Simulation summary

1. coesite (silicon(IV) oxide), B dopant on a Si site (B_Si) (site 2 of 2), on 1 of 8 sublattice sites: GGA-PBE lattice constant a 7.168 Å, lattice constant b 12.40 Å, lattice constant c 7.157 Å, mean distance from the doped site to its 4 nearest neighbours 1.470 Å, change in volume per atom -3.467 %
2. InGa2PAs2 (Imm2): GGA-PBEsol lattice constant a 4.037 Å, lattice constant b 4.053 Å, lattice constant c 17.26 Å
3. orthorhombic ordered Ga0.5Al0.5As0.5P0.5 (#24), Te dopant on an As site (Te_As), on 1 of 8 sublattice sites: GGA-PBE lattice constant a 5.672 Å, lattice constant b 5.672 Å, lattice constant c 11.24 Å, mean distance from the doped site to its 4 nearest neighbours 2.705 Å, change in volume per atom 1.846 %
4. Ti2MoAl (Fm-3m): GGA-PBEsol lattice constant a 6.287 Å